Calculated properties

Calculations on an O atom (bonded to 1 In and 2 Ga; 3.19 Å from the defect) at interstitial H (charge -1; as H on metal; nearest metals Zn at 1.7 Å, In at 2.2 Å, In at 2.2 Å, Ga at 2.9 Å and In at 3.3 Å) in low-density a-InGaZnO<sub>4</sub> (ρ = 4.75 g/cm³) with LAK on r2SCAN geometries (remark: such values missed their lab check; a learned potential made the glass; usually not the lowest form at this charge; includes a lasting rearrangement of the glass) yield a C_Q(¹⁷O) of 3.33 MHz.